[DFT-PBE] Ta₃Ag₃Sn₂ (space group P4mm) (remark: doubtful: it includes the strain energy of another functional's geometry): formation energy per atom = 0.15 eV per atom
[rev-vdW-DF2] Zr₃SSe₅ (space group P3m1): formation energy per atom = -1.42 eV per atom
[DFT-PBE] MnCo₂ (space group P3̄m1) (remark: doubtful: it includes the strain energy of another functional's geometry): formation energy per atom = 0.14 eV per atom
[DFT-PBEsol] Ti2CoPtSi2 (space group P21/m): formation energy per atom = -0.98 eV per atom
[optB86b-vdW] CoIr₂Si₆ (space group Immm) (remark: doubtful: it includes the strain energy of another functional's geometry): formation energy per atom = -0.45 eV per atom
[PET-MAD-S 1.6+D3(BJ) (machine-learned potential)] In₄TeSe₂S (space group P3m1): formation energy per atom = -0.62 eV per atom
[DFT-PBE] Lu₂GaAlO₆ (space group R3): formation energy per atom = -2.87 eV per atom
[DFT-PBEsol] ordered PdSe₀.₅Te₀.₅, 2D sheet (remark: doubtful): formation energy per atom = -0.14 eV per atom
[DFT-PBE] ordered Hf₀.₂₅Ti₀.₇₅O₂ (space group P4̄m2): formation energy per atom = -3.04 eV per atom
[DFT-PBE] Hf₂CSi (space group R3̄m): formation energy per atom = -0.75 eV per atom
[DFT (LDA)] HfPtSe₄ (space group P2/m) (remark: doubtful: it includes the strain energy of another functional's geometry): formation energy per atom = -0.77 eV per atom
[DFT-PBE] WMoSe₃Te (space group P3m1) (remark: doubtful: it includes the strain energy of another functional's geometry): formation energy per atom = -0.44 eV per atom
[DFT-PBE] BaCaTi₂O₆ (space group Fm3̄m): formation energy per atom = -3.07 eV per atom
[DFT (LDA)] MnSnH3 (space group Cmcm) (remark: doubtful: it relaxed to a cell whose proportions differ from the given one's by over 8%): formation energy per atom = 0.07 eV per atom
[PET-OMat-S (machine-learned potential)] nickel monosilicide (space group P6₃/mmc): formation energy per atom = -0.38 eV per atom; vs observed: NiSi (Pnma): formation enthalpy = -89.6 kJ/mol (298 K)
[vdW-DF-C09] RuFeO3 (space group R3m) (remark: doubtful: it includes the strain energy of another functional's geometry): formation energy per atom = -0.64 eV per atom